NaBiSSe (R3m) by evGW0@r2SCAN → calculated band gap 2.13 eV
Sr2GaTaO6 (C2/m), with the lattice vectors of Sr2InTaO6 by HSE06 → calculated band gap 5.43 eV
MgZr3N (Pmmm) by HISS → calculated band gap 0.00 eV
SnGe2C (R3m), (0001) plane strained biaxially by +2%, remaining dimensions unchanged by PET-OMAD-S (machine-learned potential) → E_strain 9.984 meV per atom, average in-plane stress (σxx + σyy)/2 (tensile > 0) 4.006 GPa
Mg3Cd5S8 (R3m) by PET-MAD-S 1.6 (machine-learned potential) → direction-averaged lattice contribution to the thermal conductivity at 300 K 8.725 W/mK, phonon thermal conductivity κph in the plane normal to c at 300 K 9.911 W/mK, c-axis phonon thermal conductivity κph at T = 300 K 6.353 W/mK, directionally averaged lattice thermal conductivity at 300 K without isotope scattering 9.001 W/mK
Hf2ZrSnSe6S2 (C2) by r2SCAN+rVV10 → calculated density 6.100 g/cm³, mean distance to the closest neighbouring atom 2.611 Å, unit-cell edge length a 12.28 Å, unit cell dimension b 7.531 Å, lattice constant c 8.927 Å, cell angle beta (conventional cell) 133.2 °
InGa2BAs4 (Pm) by MACE-MPA-0 (machine-learned potential) → shear modulus (VRH average) 30.10 GPa, isotropic Young's modulus in the Voigt–Reuss–Hill (VRH) scheme 78.44 GPa, Hill-averaged Poisson ratio 0.303, empirically estimated Vickers hardness 4.546 GPa, speed of sound (longitudinal, polycrystalline) 4.535 km s⁻¹, polycrystalline transverse sound velocity 2.412 km s⁻¹
rhombohedral graphite (C), under uniaxial strain of +2% in the [11-20] direction by TASK → calculated band gap 0.00 eV; vs measured: unstrained C (phase not stated): band gap 5.4 eV